- KSrSiTe3 [P21/c]: r2SCAN volume 38.0 Å³ per atom
- Hf9C4N6 [Cmcm], He_i defect: r2SCAN binding energy of one added He atom -2.39 eV, volume that one added He atom takes up 10.1 Å³, change of the cell's net moment with one He atom added 0.00 μB